Relaxed structures from a DFT study of the reaction PHC(CH3)3* → PC(CH3)3* + H* (decomposition of an adsorbed fragment; the group's H moves to a surface Ge atom that is three or more bonds from its site, and its P atom bonds to a surface Ge atom that is two bonds from its site) at the two atoms of one dimer (Ge-PHC(CH3)3 and Ge-H) on otherwise clean Ge(001)-2×1

They can include metastable forms and reference structures, such as a clean host or a free molecule. Learned potentials proposed many of the starting structures, and made any amorphous part.

A slab (C4Ge112H43P), relaxed in r2SCAN+rVV10 with the first 64 atoms held:
160
Lattice="16.001 0 0 0 16.001 0 0 0 27.5" pbc="T T F"
H 2 0.829 6
H 6 0.829 6
H 10.001 0.829 6
H 14.001 0.829 6
H 2 3.171 6
H 6 3.171 6
H 10.001 3.171 6
H 14.001 3.171 6
H 2 4.829 6
H 6 4.829 6
H 10.001 4.829 6
H 14.001 4.829 6
H 2 7.171 6
H 6 7.171 6
H 10.001 7.171 6
H 14.001 7.171 6
H 2 8.83 6
H 6 8.83 6
H 10.001 8.83 6
H 14.001 8.83 6
H 2 11.172 6
H 6 11.172 6
H 10.001 11.172 6
H 14.001 11.172 6
H 2 12.83 6
H 6 12.83 6
H 10.001 12.83 6
H 14.001 12.83 6
H 2 15.172 6
H 6 15.172 6
H 10.001 15.172 6
H 14.001 15.172 6
Ge 2 2 7
Ge 6 2 7
Ge 10.001 2 7
Ge 14.001 2 7
Ge 2 6 7
Ge 6 6 7
Ge 10.001 6 7
Ge 14.001 6 7
Ge 2 10.001 7
Ge 6 10.001 7
Ge 10.001 10.001 7
Ge 14.001 10.001 7
Ge 2 14.001 7
Ge 6 14.001 7
Ge 10.001 14.001 7
Ge 14.001 14.001 7
Ge 0 2 8.414
Ge 4 2 8.414
Ge 8.001 2 8.414
Ge 12.001 2 8.414
Ge 0 6 8.414
Ge 4 6 8.414
Ge 8.001 6 8.414
Ge 12.001 6 8.414
Ge 0 10.001 8.414
Ge 4 10.001 8.414
Ge 8.001 10.001 8.414
Ge 12.001 10.001 8.414
Ge 0 14.001 8.414
Ge 4 14.001 8.414
Ge 8.001 14.001 8.414
Ge 12.001 14.001 8.414
Ge 4.066 0 9.824
Ge 7.989 0 9.827
Ge 12.062 0 9.825
Ge 15.988 0 9.827
Ge 4.019 4.001 9.827
Ge 7.937 3.999 9.825
Ge 12.008 3.997 9.818
Ge 15.942 3.998 9.817
Ge 4.068 8 9.829
Ge 7.979 8.001 9.825
Ge 12.045 8 9.822
Ge 15.989 8.001 9.825
Ge 4.022 11.999 9.828
Ge 7.939 12.002 9.825
Ge 12.011 12.005 9.817
Ge 15.943 12.004 9.817
Ge 2.034 0 11.144
Ge 1.969 3.999 11.139
Ge 9.97 4.004 11.143
Ge 2.033 8.001 11.146
Ge 1.971 12.002 11.139
Ge 9.973 11.999 11.141
Ge 10.035 0 11.153
Ge 10.017 8 11.151
Ge 6.031 0 11.333
Ge 14.028 0 11.331
Ge 5.974 4.011 11.342
Ge 13.97 3.986 11.307
Ge 6.031 7.999 11.348
Ge 14.019 8.001 11.312
Ge 5.977 11.99 11.343
Ge 13.971 12.016 11.308
Ge 1.998 2.002 12.532
Ge 9.993 2.006 12.537
Ge 1.993 5.996 12.531
Ge 9.949 5.994 12.523
Ge 1.996 10.006 12.533
Ge 9.956 10.01 12.517
Ge 2.001 13.999 12.53
Ge 9.993 13.995 12.536
Ge 14.009 5.987 12.75
Ge 14.01 10.016 12.749
Ge 5.997 2.003 12.792
Ge 13.998 2.001 12.788
Ge 6.02 6.002 12.824
Ge 6.023 9.997 12.822
Ge 5.999 13.999 12.793
Ge 13.999 14 12.792
Ge 11.909 6.015 14.044
Ge 11.91 9.991 14.047
Ge 3.909 1.875 14.13
Ge 11.911 1.862 14.13
Ge 0.084 2.126 14.125
Ge 8.081 2.13 14.136
Ge 0.068 5.853 14.114
Ge 3.905 6.129 14.127
Ge 3.909 9.871 14.128
Ge 0.069 10.146 14.113
Ge 8.129 10.087 14.149
Ge 0.087 13.869 14.125
Ge 8.084 13.866 14.136
Ge 3.91 14.127 14.129
Ge 11.91 14.141 14.132
Ge 8.121 5.913 14.158
Ge 3.007 4.003 14.919
Ge 10.961 3.954 14.936
Ge 0.933 7.999 14.864
Ge 3.01 11.998 14.918
Ge 10.958 12.05 14.944
Ge 0.986 15.998 14.911
Ge 8.985 15.999 14.911
Ge 11.209 8.002 15.289
Ge 8.714 8.008 15.352
Ge 3.374 0 15.739
Ge 11.375 0.002 15.742
Ge 0.61 3.997 15.742
Ge 8.586 4.006 15.748
Ge 3.291 7.999 15.709
Ge 0.613 12.001 15.742
Ge 8.578 11.989 15.756
H 6.16 6.798 16.501
H 6.056 9.373 16.647
H 11.809 7.996 16.706
C 6.184 6.766 17.594
P 8.62 8.242 17.671
C 6.074 9.28 17.737
H 6.732 5.868 17.891
H 5.15 6.671 17.943
H 9.058 6.907 17.911
H 5.036 9.238 18.081
H 6.537 10.182 18.144
C 6.822 8.021 18.178
C 6.823 7.933 19.709
H 7.37 7.055 20.058
H 5.793 7.852 20.07
H 7.273 8.819 20.161

A slab (C4Ge112H43P), relaxed in r2SCAN+rVV10 with the first 64 atoms held:
160
Lattice="16.001 0 0 0 16.001 0 0 0 27.5" pbc="T T F"
H 2 0.829 6
H 6 0.829 6
H 10.001 0.829 6
H 14.001 0.829 6
H 2 3.171 6
H 6 3.171 6
H 10.001 3.171 6
H 14.001 3.171 6
H 2 4.829 6
H 6 4.829 6
H 10.001 4.829 6
H 14.001 4.829 6
H 2 7.171 6
H 6 7.171 6
H 10.001 7.171 6
H 14.001 7.171 6
H 2 8.83 6
H 6 8.83 6
H 10.001 8.83 6
H 14.001 8.83 6
H 2 11.172 6
H 6 11.172 6
H 10.001 11.172 6
H 14.001 11.172 6
H 2 12.83 6
H 6 12.83 6
H 10.001 12.83 6
H 14.001 12.83 6
H 2 15.172 6
H 6 15.172 6
H 10.001 15.172 6
H 14.001 15.172 6
Ge 2 2 7
Ge 6 2 7
Ge 10.001 2 7
Ge 14.001 2 7
Ge 2 6 7
Ge 6 6 7
Ge 10.001 6 7
Ge 14.001 6 7
Ge 2 10.001 7
Ge 6 10.001 7
Ge 10.001 10.001 7
Ge 14.001 10.001 7
Ge 2 14.001 7
Ge 6 14.001 7
Ge 10.001 14.001 7
Ge 14.001 14.001 7
Ge 0 2 8.414
Ge 4 2 8.414
Ge 8.001 2 8.414
Ge 12.001 2 8.414
Ge 0 6 8.414
Ge 4 6 8.414
Ge 8.001 6 8.414
Ge 12.001 6 8.414
Ge 0 10.001 8.414
Ge 4 10.001 8.414
Ge 8.001 10.001 8.414
Ge 12.001 10.001 8.414
Ge 0 14.001 8.414
Ge 4 14.001 8.414
Ge 8.001 14.001 8.414
Ge 12.001 14.001 8.414
Ge 4.016 -0.001 9.828
Ge 7.939 0 9.825
Ge 12.012 -0.001 9.828
Ge 15.937 0 9.824
Ge 4.061 3.999 9.822
Ge 7.987 3.997 9.82
Ge 12.06 3.999 9.825
Ge 15.983 4 9.824
Ge 4.013 8 9.826
Ge 7.952 8 9.821
Ge 12.02 8 9.822
Ge 15.934 8 9.823
Ge 4.062 12.001 9.822
Ge 7.988 12.004 9.821
Ge 12.061 12.002 9.824
Ge 15.983 12.003 9.823
Ge 1.968 0.002 11.145
Ge 2.029 4.001 11.141
Ge 10.024 4.005 11.143
Ge 1.965 8.001 11.142
Ge 9.98 8.002 11.146
Ge 2.028 12.008 11.138
Ge 10.027 12.002 11.143
Ge 9.966 0 11.154
Ge 13.971 0 11.331
Ge 6.031 3.992 11.323
Ge 14.028 4.005 11.332
Ge 5.983 7.998 11.319
Ge 13.972 8 11.336
Ge 6.032 12.004 11.324
Ge 14.029 11.996 11.331
Ge 5.975 15.998 11.335
Ge 2.002 2.004 12.532
Ge 10.009 2.006 12.536
Ge 1.996 6 12.531
Ge 10.041 5.997 12.519
Ge 1.995 10.008 12.52
Ge 10.045 10.009 12.514
Ge 2.003 14.003 12.536
Ge 10.008 13.997 12.543
Ge 6.004 1.999 12.796
Ge 14.005 2.001 12.79
Ge 5.993 5.997 12.776
Ge 13.987 5.997 12.8
Ge 5.994 9.998 12.776
Ge 13.988 10.003 12.8
Ge 6.006 13.996 12.797
Ge 14.005 13.999 12.789
Ge 0.091 1.87 14.128
Ge 8.094 1.855 14.135
Ge 3.913 2.125 14.128
Ge 11.921 2.128 14.133
Ge 3.909 5.864 14.121
Ge 11.889 5.91 14.12
Ge 8.105 6.026 14.08
Ge 0.082 6.127 14.126
Ge 0.086 9.869 14.122
Ge 8.11 9.968 14.072
Ge 3.901 10.127 14.108
Ge 11.891 10.096 14.119
Ge 3.918 13.864 14.132
Ge 11.925 13.867 14.138
Ge 0.089 14.126 14.129
Ge 8.094 14.134 14.141
Ge 9.051 3.948 14.936
Ge 0.986 4.001 14.917
Ge 3.011 7.995 14.906
Ge 0.988 11.994 14.914
Ge 9.052 12.04 14.95
Ge 3.015 15.994 14.914
Ge 11.023 15.997 14.918
Ge 11.342 8.003 15.28
Ge 8.843 8.005 15.369
Ge 3.381 3.998 15.74
Ge 11.431 4.019 15.736
Ge 0.625 7.999 15.737
Ge 3.383 11.987 15.739
Ge 11.436 11.979 15.744
Ge 0.626 15.998 15.74
Ge 8.633 15.998 15.748
H 6.127 6.694 16.191
H 5.903 9.228 16.242
H 11.803 8.003 16.751
C 6.033 6.678 17.28
C 5.787 9.169 17.329
H 4.971 6.539 17.516
H 4.716 9.075 17.544
P 8.384 8.28 17.632
H 6.574 5.806 17.655
H 6.129 10.113 17.758
C 6.543 7.972 17.904
H 8.852 6.983 17.988
C 6.353 7.922 19.424
H 5.291 7.796 19.654
H 6.894 7.083 19.866
H 6.697 8.841 19.901

A slab (C4Ge112H43P), relaxed in r2SCAN+rVV10 with the first 64 atoms held:
160
Lattice="16.001 0 0 0 16.001 0 0 0 27.5" pbc="T T F"
H 2 0.829 6
H 6 0.829 6
H 10.001 0.829 6
H 14.001 0.829 6
H 2 3.171 6
H 6 3.171 6
H 10.001 3.171 6
H 14.001 3.171 6
H 2 4.829 6
H 6 4.829 6
H 10.001 4.829 6
H 14.001 4.829 6
H 2 7.171 6
H 6 7.171 6
H 10.001 7.171 6
H 14.001 7.171 6
H 2 8.83 6
H 6 8.83 6
H 10.001 8.83 6
H 14.001 8.83 6
H 2 11.172 6
H 6 11.172 6
H 10.001 11.172 6
H 14.001 11.172 6
H 2 12.83 6
H 6 12.83 6
H 10.001 12.83 6
H 14.001 12.83 6
H 2 15.172 6
H 6 15.172 6
H 10.001 15.172 6
H 14.001 15.172 6
Ge 2 2 7
Ge 6 2 7
Ge 10.001 2 7
Ge 14.001 2 7
Ge 2 6 7
Ge 6 6 7
Ge 10.001 6 7
Ge 14.001 6 7
Ge 2 10.001 7
Ge 6 10.001 7
Ge 10.001 10.001 7
Ge 14.001 10.001 7
Ge 2 14.001 7
Ge 6 14.001 7
Ge 10.001 14.001 7
Ge 14.001 14.001 7
Ge 0 2 8.414
Ge 4 2 8.414
Ge 8.001 2 8.414
Ge 12.001 2 8.414
Ge 0 6 8.414
Ge 4 6 8.414
Ge 8.001 6 8.414
Ge 12.001 6 8.414
Ge 0 10.001 8.414
Ge 4 10.001 8.414
Ge 8.001 10.001 8.414
Ge 12.001 10.001 8.414
Ge 0 14.001 8.414
Ge 4 14.001 8.414
Ge 8.001 14.001 8.414
Ge 12.001 14.001 8.414
Ge 4.027 0.006 9.836
Ge 7.951 -0.001 9.845
Ge 11.99 0.009 9.846
Ge 15.94 0.005 9.821
Ge 4.054 3.99 9.81
Ge 7.993 3.992 9.821
Ge 12.083 3.982 9.807
Ge 15.99 4 9.829
Ge 4.013 8.008 9.813
Ge 7.963 8.009 9.826
Ge 12.057 8.02 9.797
Ge 15.959 8 9.818
Ge 4.053 11.998 9.83
Ge 7.955 11.998 9.819
Ge 12.015 11.99 9.843
Ge 15.972 12 9.826
Ge 1.969 0.006 11.142
Ge 10.058 3.938 11.109
Ge 2.038 4.004 11.147
Ge 1.98 7.994 11.149
Ge 10.038 8.021 11.108
Ge 2.015 12.004 11.146
Ge 9.963 0.044 11.227
Ge 9.964 11.965 11.178
Ge 13.967 0.031 11.32
Ge 6.012 3.969 11.297
Ge 14.034 4.003 11.331
Ge 5.97 8.012 11.298
Ge 13.997 7.981 11.314
Ge 13.998 11.993 11.325
Ge 5.985 0.023 11.36
Ge 6.017 12 11.35
Ge 10.171 5.981 12.346
Ge 1.988 2.003 12.536
Ge 1.983 10.001 12.528
Ge 1.988 14.006 12.531
Ge 9.904 13.975 12.538
Ge 2.037 6 12.551
Ge 9.895 9.966 12.589
Ge 9.911 2.048 12.663
Ge 5.984 5.989 12.687
Ge 6.026 2.026 12.85
Ge 13.972 2.015 12.814
Ge 14.005 5.998 12.795
Ge 5.975 9.977 12.806
Ge 14.014 9.984 12.772
Ge 5.983 14.013 12.803
Ge 14.027 14.015 12.75
Ge 8.202 5.971 13.668
Ge 0.075 1.879 14.13
Ge 3.904 2.138 14.127
Ge 3.971 5.863 14.147
Ge 11.89 5.873 14.079
Ge 0.1 6.12 14.116
Ge 0.083 9.852 14.138
Ge 11.9 9.906 14.078
Ge 3.885 10.123 14.122
Ge 3.893 13.878 14.129
Ge 0.081 14.137 14.134
Ge 11.929 14.092 14.07
Ge 11.898 2.242 14.188
Ge 8.016 9.859 14.231
Ge 8.057 14.139 14.153
Ge 8.056 2.088 14.323
Ge 3.001 0.012 14.919
Ge 10.888 0.156 14.93
Ge 0.998 4 14.923
Ge 3.03 7.98 14.917
Ge 0.967 11.995 14.909
Ge 11.064 12.01 14.937
Ge 8.697 7.674 15.341
Ge 11.208 7.882 15.309
Ge 8.584 12.015 15.315
Ge 8.832 4.316 15.354
Ge 0.609 0.01 15.746
Ge 0.635 7.976 15.745
Ge 3.356 11.999 15.735
Ge 8.543 0.036 15.758
Ge 3.394 3.998 15.754
Ge 11.384 4.118 15.796
P 7.671 5.977 16.687
H 11.799 7.953 16.728
H 8.381 12.041 16.842
H 10.306 5.494 18.186
H 9.994 7.23 18.303
C 8.21 6.005 18.491
H 8.39 3.835 18.593
C 9.701 6.252 18.689
H 7.633 8.093 18.737
H 6.754 4.433 18.918
C 7.817 4.64 19.061
H 6.327 6.947 19.072
C 7.401 7.116 19.167
H 9.944 6.224 19.757
H 8.026 4.619 20.135
H 7.649 7.153 20.233

A slab (C4Ge112H43P), relaxed in r2SCAN+rVV10 with the first 64 atoms held:
160
Lattice="16.001 0 0 0 16.001 0 0 0 27.5" pbc="T T F"
H 2 0.829 6
H 6 0.829 6
H 10.001 0.829 6
H 14.001 0.829 6
H 2 3.171 6
H 6 3.171 6
H 10.001 3.171 6
H 14.001 3.171 6
H 2 4.829 6
H 6 4.829 6
H 10.001 4.829 6
H 14.001 4.829 6
H 2 7.171 6
H 6 7.171 6
H 10.001 7.171 6
H 14.001 7.171 6
H 2 8.83 6
H 6 8.83 6
H 10.001 8.83 6
H 14.001 8.83 6
H 2 11.172 6
H 6 11.172 6
H 10.001 11.172 6
H 14.001 11.172 6
H 2 12.83 6
H 6 12.83 6
H 10.001 12.83 6
H 14.001 12.83 6
H 2 15.172 6
H 6 15.172 6
H 10.001 15.172 6
H 14.001 15.172 6
Ge 2 2 7
Ge 6 2 7
Ge 10.001 2 7
Ge 14.001 2 7
Ge 2 6 7
Ge 6 6 7
Ge 10.001 6 7
Ge 14.001 6 7
Ge 2 10.001 7
Ge 6 10.001 7
Ge 10.001 10.001 7
Ge 14.001 10.001 7
Ge 2 14.001 7
Ge 6 14.001 7
Ge 10.001 14.001 7
Ge 14.001 14.001 7
Ge 0 2 8.414
Ge 4 2 8.414
Ge 8.001 2 8.414
Ge 12.001 2 8.414
Ge 0 6 8.414
Ge 4 6 8.414
Ge 8.001 6 8.414
Ge 12.001 6 8.414
Ge 0 10.001 8.414
Ge 4 10.001 8.414
Ge 8.001 10.001 8.414
Ge 12.001 10.001 8.414
Ge 0 14.001 8.414
Ge 4 14.001 8.414
Ge 8.001 14.001 8.414
Ge 12.001 14.001 8.414
Ge 4.027 0.006 9.836
Ge 7.951 0 9.845
Ge 11.99 0.009 9.846
Ge 15.94 0.005 9.821
Ge 4.054 3.99 9.81
Ge 7.992 3.992 9.821
Ge 12.083 3.982 9.806
Ge 15.99 4 9.829
Ge 4.014 8.007 9.813
Ge 7.964 8.009 9.826
Ge 12.057 8.02 9.797
Ge 15.959 7.999 9.818
Ge 4.053 11.998 9.83
Ge 7.955 11.999 9.82
Ge 12.015 11.991 9.842
Ge 15.972 12 9.826
Ge 1.97 0.006 11.143
Ge 10.057 3.939 11.107
Ge 2.038 4.004 11.147
Ge 1.98 7.994 11.149
Ge 10.038 8.023 11.109
Ge 2.016 12.003 11.146
Ge 9.963 0.043 11.227
Ge 9.965 11.967 11.178
Ge 13.967 0.032 11.32
Ge 6.012 3.969 11.297
Ge 14.034 4.003 11.331
Ge 5.97 8.012 11.298
Ge 13.998 7.982 11.314
Ge 6.017 12 11.35
Ge 13.998 11.994 11.325
Ge 5.985 0.023 11.36
Ge 10.17 5.981 12.345
Ge 1.988 2.003 12.536
Ge 1.984 10.001 12.528
Ge 1.988 14.006 12.532
Ge 9.907 13.976 12.54
Ge 2.037 5.999 12.55
Ge 9.897 9.968 12.589
Ge 9.914 2.049 12.66
Ge 5.984 5.989 12.687
Ge 13.972 2.015 12.813
Ge 14.005 5.999 12.794
Ge 5.976 9.978 12.805
Ge 14.015 9.985 12.771
Ge 5.984 14.013 12.803
Ge 14.029 14.015 12.751
Ge 6.025 2.027 12.85
Ge 8.203 5.971 13.668
Ge 0.075 1.879 14.13
Ge 3.904 2.138 14.128
Ge 3.97 5.862 14.147
Ge 11.892 5.874 14.077
Ge 0.1 6.121 14.117
Ge 0.084 9.854 14.138
Ge 11.902 9.91 14.078
Ge 3.886 10.124 14.121
Ge 3.894 13.878 14.129
Ge 0.082 14.137 14.135
Ge 11.931 14.089 14.073
Ge 11.899 2.239 14.186
Ge 8.017 9.862 14.229
Ge 8.058 14.139 14.153
Ge 8.059 2.091 14.319
Ge 3.002 0.012 14.919
Ge 10.891 0.152 14.929
Ge 0.997 4.001 14.923
Ge 3.031 7.98 14.916
Ge 0.968 11.996 14.91
Ge 11.064 12.011 14.943
Ge 8.701 7.678 15.337
Ge 11.21 7.885 15.304
Ge 8.584 12.017 15.316
Ge 8.834 4.317 15.355
Ge 0.609 0.01 15.746
Ge 0.635 7.977 15.744
Ge 3.358 11.999 15.736
Ge 8.545 0.038 15.754
Ge 3.393 3.999 15.755
Ge 11.387 4.117 15.791
P 7.674 5.98 16.681
H 11.797 7.954 16.726
H 8.377 12.04 16.842
H 10.239 5.294 18.239
H 10.1 7.056 18.268
C 8.202 6.022 18.489
H 8.16 3.847 18.649
C 9.708 6.131 18.696
H 7.834 8.163 18.664
H 6.598 4.617 18.966
H 6.412 7.164 19.004
C 7.677 4.718 19.098
C 7.496 7.227 19.116
H 9.935 6.133 19.767
H 7.893 4.705 20.171
H 7.728 7.271 20.185

A slab (C4Ge112H43P), relaxed in r2SCAN+rVV10 with the first 64 atoms held:
160
Lattice="16.001 0 0 0 16.001 0 0 0 27.5" pbc="T T F"
H 2 0.829 6
H 6 0.829 6
H 10.001 0.829 6
H 14.001 0.829 6
H 2 3.171 6
H 6 3.171 6
H 10.001 3.171 6
H 14.001 3.171 6
H 2 4.829 6
H 6 4.829 6
H 10.001 4.829 6
H 14.001 4.829 6
H 2 7.171 6
H 6 7.171 6
H 10.001 7.171 6
H 14.001 7.171 6
H 2 8.83 6
H 6 8.83 6
H 10.001 8.83 6
H 14.001 8.83 6
H 2 11.172 6
H 6 11.172 6
H 10.001 11.172 6
H 14.001 11.172 6
H 2 12.83 6
H 6 12.83 6
H 10.001 12.83 6
H 14.001 12.83 6
H 2 15.172 6
H 6 15.172 6
H 10.001 15.172 6
H 14.001 15.172 6
Ge 2 2 7
Ge 6 2 7
Ge 10.001 2 7
Ge 14.001 2 7
Ge 2 6 7
Ge 6 6 7
Ge 10.001 6 7
Ge 14.001 6 7
Ge 2 10.001 7
Ge 6 10.001 7
Ge 10.001 10.001 7
Ge 14.001 10.001 7
Ge 2 14.001 7
Ge 6 14.001 7
Ge 10.001 14.001 7
Ge 14.001 14.001 7
Ge 0 2 8.414
Ge 4 2 8.414
Ge 8.001 2 8.414
Ge 12.001 2 8.414
Ge 0 6 8.414
Ge 4 6 8.414
Ge 8.001 6 8.414
Ge 12.001 6 8.414
Ge 0 10.001 8.414
Ge 4 10.001 8.414
Ge 8.001 10.001 8.414
Ge 12.001 10.001 8.414
Ge 0 14.001 8.414
Ge 4 14.001 8.414
Ge 8.001 14.001 8.414
Ge 12.001 14.001 8.414
Ge 4.027 -0.001 9.839
Ge 15.939 0.004 9.817
Ge 4.068 4.001 9.829
Ge 7.988 4 9.828
Ge 12.045 4.004 9.834
Ge 15.987 3.999 9.823
Ge 4.015 7.996 9.821
Ge 7.966 8.003 9.832
Ge 12.026 7.997 9.815
Ge 15.943 7.995 9.811
Ge 4.051 12.006 9.818
Ge 7.982 12 9.82
Ge 12.059 12.001 9.819
Ge 15.981 12.008 9.807
Ge 7.949 15.999 9.839
Ge 11.998 15.997 9.83
Ge 1.967 0.01 11.141
Ge 2.035 4.003 11.143
Ge 1.969 7.996 11.134
Ge 2.016 12.024 11.128
Ge 10.017 12.021 11.144
Ge 10.011 3.989 11.172
Ge 9.999 7.962 11.166
Ge 9.969 15.997 11.187
Ge 13.968 0.023 11.306
Ge 6.036 3.983 11.342
Ge 14.029 3.992 11.317
Ge 5.984 7.979 11.317
Ge 13.982 7.977 11.31
Ge 6.018 12.028 11.318
Ge 14.036 12.017 11.307
Ge 5.989 0.003 11.363
Ge 2 2.006 12.538
Ge 1.997 6.004 12.537
Ge 1.975 10.015 12.484
Ge 10.208 10.004 12.474
Ge 1.985 14.011 12.534
Ge 9.978 1.993 12.567
Ge 10.028 5.986 12.573
Ge 9.979 13.982 12.578
Ge 5.896 10.005 12.736
Ge 14.033 9.998 12.72
Ge 13.983 14.031 12.745
Ge 6.038 1.999 12.842
Ge 13.97 2.004 12.79
Ge 5.997 5.998 12.805
Ge 13.982 5.977 12.775
Ge 6.005 13.99 12.837
Ge 8.114 9.999 13.875
Ge 0.068 1.88 14.114
Ge 3.917 2.132 14.133
Ge 11.917 5.833 14.126
Ge 3.909 5.86 14.143
Ge 8.101 5.882 14.134
Ge 0.067 6.123 14.111
Ge 0.075 9.865 14.081
Ge 3.827 10.142 14.108
Ge 12.018 10.132 14.109
Ge 3.888 13.873 14.138
Ge 11.934 13.896 14.11
Ge 0.042 14.167 14.101
Ge 8.141 1.934 14.17
Ge 11.899 2.176 14.151
Ge 8.097 14.107 14.209
Ge 2.997 0.01 14.917
Ge 11.016 0.023 14.891
Ge 0.972 4.001 14.915
Ge 2.968 7.984 14.894
Ge 0.895 12.022 14.853
Ge 9.026 7.995 15.113
Ge 9.129 11.975 15.106
Ge 11.512 8 15.19
Ge 8.885 3.937 15.432
Ge 0.601 0.013 15.73
Ge 8.655 0.021 15.749
Ge 0.585 8.005 15.718
Ge 3.246 12.008 15.717
Ge 11.589 11.997 15.725
Ge 3.362 3.992 15.752
Ge 11.435 4.016 15.821
H 5.696 8.962 15.787
H 6.002 11.58 16.28
P 8.501 9.938 16.374
H 11.792 8.038 16.707
H 8.142 3.976 16.787
C 5.947 8.817 16.839
H 6.385 7.822 16.946
C 6.892 9.9 17.341
C 6.269 11.29 17.299
H 5.016 8.844 17.417
H 6.952 12.044 17.697
H 5.357 11.305 17.9
H 7.819 8.591 18.832
C 7.344 9.572 18.773
H 8.04 10.319 19.161
H 6.462 9.563 19.42

A slab (C4Ge112H43P), relaxed in r2SCAN+rVV10 with the first 64 atoms held:
160
Lattice="16.001 0 0 0 16.001 0 0 0 27.5" pbc="T T F"
H 2 0.829 6
H 6 0.829 6
H 10.001 0.829 6
H 14.001 0.829 6
H 2 3.171 6
H 6 3.171 6
H 10.001 3.171 6
H 14.001 3.171 6
H 2 4.829 6
H 6 4.829 6
H 10.001 4.829 6
H 14.001 4.829 6
H 2 7.171 6
H 6 7.171 6
H 10.001 7.171 6
H 14.001 7.171 6
H 2 8.83 6
H 6 8.83 6
H 10.001 8.83 6
H 14.001 8.83 6
H 2 11.172 6
H 6 11.172 6
H 10.001 11.172 6
H 14.001 11.172 6
H 2 12.83 6
H 6 12.83 6
H 10.001 12.83 6
H 14.001 12.83 6
H 2 15.172 6
H 6 15.172 6
H 10.001 15.172 6
H 14.001 15.172 6
Ge 2 2 7
Ge 6 2 7
Ge 10.001 2 7
Ge 14.001 2 7
Ge 2 6 7
Ge 6 6 7
Ge 10.001 6 7
Ge 14.001 6 7
Ge 2 10.001 7
Ge 6 10.001 7
Ge 10.001 10.001 7
Ge 14.001 10.001 7
Ge 2 14.001 7
Ge 6 14.001 7
Ge 10.001 14.001 7
Ge 14.001 14.001 7
Ge 0 2 8.414
Ge 4 2 8.414
Ge 8.001 2 8.414
Ge 12.001 2 8.414
Ge 0 6 8.414
Ge 4 6 8.414
Ge 8.001 6 8.414
Ge 12.001 6 8.414
Ge 0 10.001 8.414
Ge 4 10.001 8.414
Ge 8.001 10.001 8.414
Ge 12.001 10.001 8.414
Ge 0 14.001 8.414
Ge 4 14.001 8.414
Ge 8.001 14.001 8.414
Ge 12.001 14.001 8.414
Ge 15.934 0.001 9.822
Ge 4.068 4.005 9.835
Ge 7.985 4.001 9.832
Ge 12.033 4.008 9.847
Ge 15.977 4.001 9.83
Ge 4.013 7.992 9.817
Ge 7.954 7.996 9.815
Ge 12.038 7.982 9.804
Ge 15.946 7.995 9.815
Ge 4.059 12.01 9.815
Ge 7.985 12.007 9.814
Ge 12.072 12.016 9.802
Ge 15.991 12.007 9.815
Ge 4.026 15.996 9.839
Ge 7.942 15.998 9.836
Ge 11.989 15.994 9.84
Ge 1.966 0.007 11.141
Ge 2.028 4.004 11.147
Ge 1.971 7.997 11.138
Ge 10 7.951 11.106
Ge 2.03 12.012 11.135
Ge 10.042 12.036 11.101
Ge 9.996 4.02 11.201
Ge 9.949 15.964 11.2
Ge 13.961 0.008 11.324
Ge 14.014 4.006 11.339
Ge 5.977 7.985 11.304
Ge 13.987 7.983 11.315
Ge 6.022 12.027 11.311
Ge 14.033 12.007 11.307
Ge 6.043 4.007 11.357
Ge 5.989 15.986 11.366
Ge 10.11 9.995 12.347
Ge 1.997 2.004 12.535
Ge 1.994 6.004 12.539
Ge 2.002 10.007 12.507
Ge 1.988 14.008 12.53
Ge 9.986 1.989 12.556
Ge 9.978 6.028 12.611
Ge 9.924 13.952 12.604
Ge 5.978 10.001 12.706
Ge 14.041 10 12.739
Ge 6.002 2 12.816
Ge 13.992 2.001 12.798
Ge 6.011 6.025 12.83
Ge 13.977 6 12.809
Ge 13.998 14.004 12.771
Ge 6.03 13.981 12.856
Ge 8.185 10.011 13.762
Ge 11.931 9.993 13.981
Ge 0.083 1.88 14.129
Ge 3.906 2.136 14.138
Ge 11.905 2.134 14.148
Ge 3.908 5.882 14.137
Ge 11.877 5.922 14.144
Ge 0.075 6.141 14.131
Ge 0.096 9.875 14.105
Ge 3.909 10.142 14.089
Ge 3.9 13.878 14.123
Ge 11.904 13.949 14.101
Ge 0.071 14.145 14.125
Ge 8.089 1.858 14.164
Ge 8.065 6.135 14.282
Ge 8.096 14 14.298
Ge 3.004 0.005 14.92
Ge 0.979 4.013 14.919
Ge 3.012 8.018 14.903
Ge 0.968 12.011 14.89
Ge 10.963 0.027 14.962
Ge 9.039 3.981 14.987
Ge 11.334 8.024 15.283
Ge 11.233 11.922 15.305
Ge 8.862 8.32 15.381
Ge 8.739 11.734 15.393
Ge 0.612 0.009 15.743
Ge 3.369 4.009 15.748
Ge 11.424 4.023 15.746
Ge 0.624 8.018 15.736
Ge 3.349 12.003 15.715
Ge 8.599 15.984 15.801
H 5.884 10.32 16.105
H 6.08 8.586 16.406
H 11.872 8.122 16.721
H 11.833 11.893 16.721
C 5.915 9.556 16.885
P 8.718 10.001 17.155
H 4.931 9.539 17.368
C 6.998 9.87 17.905
H 6.592 12.011 17.865
H 7.331 7.79 18.477
C 6.699 11.205 18.594
C 7.079 8.745 18.944
H 5.758 11.126 19.147
H 7.486 11.479 19.3
H 6.106 8.634 19.432
H 7.825 8.959 19.711
